Simulation summary

SrNa4Br6 in Cmcm | r²SCAN+rVV10 | electron density-of-states effective mass: 0.33 m_0 | effective conduction band density of states (300 K): 4.8e+18 per cm³ | energy offset of the second conduction band from the first: 0.41 eV | hole eff. mass: 2.3 m_0 | valence-band density-of-states effective mass: 2.2 m_0 | effective density of states for holes at room temperature: 8.3e+19 per cm³
CrV5P6O24 in P1 | r²SCAN+U | electron density-of-states effective mass: 15 m_0 | effective conduction band density of states (300 K): 1.5e+21 per cm³ | separation between the lowest conduction band and the next one of the same spin: 1.14 eV | spin splitting between the conduction band edges: 0.08 eV | hole eff. mass: 34 m_0 | valence-band density-of-states effective mass: 12 m_0
KAgPuBr5 in C2/c | r²SCAN+rVV10 | electron density-of-states effective mass: 10 m_0 | effective conduction band density of states (300 K): 7.9e+20 per cm³ | separation between the lowest conduction band and the next one of the same spin: 0.00 eV | spin splitting between the conduction band edges: 1.66 eV | valence-band density-of-states effective mass: 20 m_0 | effective density of states for holes at room temperature: 2.2e+21 per cm³
Tl5I3Br2 in C2/m | r²SCAN+rVV10 | electron density-of-states effective mass: 0.56 m_0 | effective conduction band density of states (300 K): 1.1e+19 per cm³ | energy offset of the second conduction band from the first: 0.88 eV | hole eff. mass: 0.43 m_0 | valence-band density-of-states effective mass: 0.77 m_0 | effective density of states for holes at room temperature: 1.7e+19 per cm³
RbCsSiSeS2 in C2/m | r²SCAN+rVV10 | electron density-of-states effective mass: 1.8 m_0 | effective conduction band density of states (300 K): 5.8e+19 per cm³ | energy offset of the second conduction band from the first: 0.52 eV | hole eff. mass: 1.8 m_0 | valence-band density-of-states effective mass: 2.1 m_0 | effective density of states for holes at room temperature: 7.6e+19 per cm³
Ba2La3Cu2CmO10 in Amm2 | r²SCAN | electron density-of-states effective mass: 7.1 m_0 | effective conduction band density of states (300 K): 4.8e+20 per cm³ | separation between the lowest conduction band and the next one of the same spin: 0.09 eV | spin splitting between the conduction band edges: 1.03 eV | hole eff. mass: 6.9 m_0 | valence-band density-of-states effective mass: 3.4 m_0
Ag5SbO5 in C2/m | r²SCAN | electron density-of-states effective mass: 0.92 m_0 | effective conduction band density of states (300 K): 2.2e+19 per cm³ | energy offset of the second conduction band from the first: 2.54 eV | hole eff. mass: 5.2 m_0 | valence-band density-of-states effective mass: 12 m_0 | effective density of states for holes at room temperature: 1.1e+21 per cm³
Ce5Nb2O12 in C2/m | r²SCAN+U | electron density-of-states effective mass: 4.2 m_0 | effective conduction band density of states (300 K): 2.2e+20 per cm³ | separation between the lowest conduction band and the next one of the same spin: 0.37 eV | valence-band density-of-states effective mass: 25 m_0 | effective density of states for holes at room temperature: 3.2e+21 per cm³ | E(VB) − E(VB−1) in the spin channel of the valence-band maximum: 0.00 eV
Li2PbTa2O7 in I4/mmm | r²SCAN | electron density-of-states effective mass: 1.9 m_0 | effective conduction band density of states (300 K): 6.4e+19 per cm³ | energy offset of the second conduction band from the first: 0.01 eV | hole eff. mass: 1.1 m_0 | valence-band density-of-states effective mass: 3.5 m_0 | effective density of states for holes at room temperature: 1.6e+20 per cm³
Mn3ZnF8 in C222 | r²SCAN+U | electron density-of-states effective mass: 0.36 m_0 | effective conduction band density of states (300 K): 5.4e+18 per cm³ | separation between the lowest conduction band and the next one of the same spin: 2.17 eV | spin splitting between the conduction band edges: 0.22 eV | hole eff. mass: 38 m_0 | valence-band density-of-states effective mass: 20 m_0
C12H9NO4 in P-1 | r²SCAN+rVV10 | electron density-of-states effective mass: 9.8 m_0 | effective conduction band density of states (300 K): 7.7e+20 per cm³ | energy offset of the second conduction band from the first: 0.16 eV | hole eff. mass: 24 m_0 | valence-band density-of-states effective mass: 16 m_0 | effective density of states for holes at room temperature: 1.6e+21 per cm³
MoMnSe4 in P-6m2 | r²SCAN+rVV10 | electron density-of-states effective mass: 3.5 m_0 | effective conduction band density of states (300 K): 1.6e+20 per cm³ | separation between the lowest conduction band and the next one of the same spin: 0.00 eV | hole eff. mass: 1.2 m_0 | valence-band density-of-states effective mass: 2.2 m_0 | effective density of states for holes at room temperature: 8.4e+19 per cm³